Simulation summary

the (0 0 1) FeCo₂Al₈ surface (space group Immm) (15.9 Å thick film) was studied in TM (remark: not the ground state), where its density of states within about 0.2 eV of the Fermi level equals 0.308 states/eV per atom, its spin polarisation near the Fermi level equals 20.41 % and its largest spin moment on one atom equals 0.907 μB.

Within GGA-PBEsol, MnCo4Ni4 (space group I4/mmm) is found to have a density of states within about 0.2 eV of the Fermi level of 1.269 states/eV per atom, a spin polarisation near the Fermi level of -48.05 %, a shear modulus (Hill average) of 100.2 GPa, a Young's modulus (Hill average) of 259.6 GPa, an elastic constant C11 of 387.8 GPa and an elastic constant C12 of 74.77 GPa.

A freestanding sheet of copper(I) iodide (space group P-3m1) (layer count 2) was studied in r2SCAN+D3(BJ), where its cleavage energy equals 0.30 J/m2.

Within HSE, ZrCoSi (space group Pnma) (remark: doubtful: it includes the strain energy of another functional's geometry) is found to have a formation energy of -0.72 eV/atom.

The (010) surface of CuHgSI (space group Pna21) (12.5 Å film) was studied in PET-OMat-S (machine-learned potential), where its surface energy equals 0.18 J/m2.

Within r²SCAN, Al₄P₂BiAs (space group I-4) is found to have a volume of 23.5 Å³/atom.

Within HSE12, the (0 1 0) Al₃BNP₃ surface (space group Cm) (7.0 Å thick film) is found to have an ionization energy of 6.04 eV.

A Bi_{Sn} center in Al₂SnWO₈ (space group Cm) (1/4 substitution) was studied in HSE, where its computed widest gap near the Fermi level equals 1.523 eV, its computed gap between filled and empty levels equals 1.229 eV, its net spin moment of the cell equals 1 μB and its largest spin moment on one atom equals 0.182 μB.

A neutral Cuᵢ center in MoSi₂O₆ (space group C2/c) (36-atom supercell, elemental reference states) was studied in GGA-PBEsol, where its formation energy equals 1.48 eV.

Within r²SCAN, a neutral O vacancy (2-fold site) in KLiSO4 (space group P63) (42-atom cell, from the pure elements) is found to have a formation energy of 3.31 eV.

A neutral Ti vacancy (site 1 of 2) in TiMoC (space group R3m) (24-atom cell) was studied in r²SCAN, where its density of states within about 0.4 eV of the Fermi level equals 0.676 states/eV per atom.

Within r²SCAN, a N_{C} center in lanthanum platinum borocarbide (space group I4/mmm) (1/5 substitution) is found to have a lattice constant a of 3.871 Å, a lattice constant c of 10.78 Å, a mean distance from the doped site to its 2 nearest neighbours of 1.431 Å and a change in volume per atom of -0.387 %.

Within r²SCAN, the (1 0 0) LaAuN surface (space group P4/nmm) (3.6 Å thick film) is found to have a surface energy of 1.08 J/m2.

Within DFT-LDA, a (11-20)-oriented film of Ca₂AgAuAs₂ (~9 Å thick, outermost Ag replaced by Hg) (remark: doubtful) is found to have a work function of 4.16 eV.

Ti2Nb2CN3 (space group P4/mmm) was studied in HSE, where its density of states within about 0.2 eV of the Fermi level equals 0.346 states/eV per atom.

A Mo_{Nb} center in NbPt₅Pd₂ (space group I4/mmm) (1/5 substitution) was studied in r²SCAN, where its substitution energy equals 2.01 eV.

Mn₂CrGeN (space group I4/mcm) was studied in GGA-PBEsol (remark: doubtful), where its computed band gap equals 0.00 eV.

Within r2SCAN0, Cd substituting for Au in Ba3Au2Zn2As4 (space group P-3m1) (1 in 6) is found to have a computed gap between filled and empty levels of 0.000 eV.

Within HSE, the (1 1 0) ordered PbSe₀.₇₅Te₀.₂₅ surface (space group P4/mmm) (12.4 Å thick film) is found to have an ionization energy of 4.73 eV.

Within HSE, a neutral Irᵢ center in HfIrGe (space group Pnma) (24-atom supercell, elemental reference states) (remark: doubtful: it includes the strain energy of another functional's geometry) is found to have a formation energy of 4.00 eV.

TiNiGe (space group P31m) was studied in M11-L, where its density of states within about 0.4 eV of the Fermi level equals 0.659 states/eV per atom.

the (1 1 0) ordered Mg₀.₅Zn₀.₅Hf₀.₅Zr₀.₅ surface (space group P4mm) (4.4 Å thick film) was studied in BLYP (remark: doubtful: it includes the strain energy of another functional's geometry), where its surface energy equals 1.11 J/m2.

Within vdW-DF2, a neutral Bᵢ center in Ta₃Cr (space group P4/mmm) (32-atom simulation cell, Cr-rich chemical potentials) (remark: doubtful: it includes the strain energy of another functional's geometry) is found to have a formation energy of 0.59 eV.

The (100) surface of Nb4N5 (space group I4/m) (13.7 Å film) was studied in r²SCAN (remark: doubtful: the cell may not be fully relaxed), where its work function equals 3.01 eV.

SrPd₄Si₂ (space group P4₂/mnm) was studied in GGA-PBEsol, where its lowest optical phonon at the zone centre (negative if imaginary) equals 83.40 cm⁻¹.

Within AM05, SrMnF₆ (space group R-3m) is found to have a largest spin moment on one atom of 2.611 μB.

ordered Cs₀.₅Rb₀.₅Na₂As₀.₂₅P₀.₇₅ (space group Fmm2) was studied in r²SCAN, where its computed band gap equals 0.61 eV.

Cr3B2 (space group P4/mbm) was studied in GGA-PBEsol (remark: without LO-TO splitting), where its highest zone-center phonon frequency equals 778 cm-1.

Within HSE, an Ag_{As} center in Cu₃AsS₄ (space group P-43m) (1/4 substitution) is found to have a density of states within about 0.4 eV of the Fermi level of 0.329 states/eV per atom.

the (0 0 1) RbTiSe₂ surface (space group C2/c) (11.0 Å thick film) was studied in HSE, where its ionization energy equals 4.80 eV.

A (001)-oriented film of ScZrBi (≈8-Å-thick layer with the outermost Sc substituted by Li, indices in the ordered crystal's lattice basis) was studied in HSE12s, where its computed band gap equals 0.00 eV.

Within revTPSS, ordered LaPt₂Ga₀.₅Al₁.₅ (space group P-4m2) is found to have a density of states within about 0.4 eV of the Fermi level of 0.699 states/eV per atom.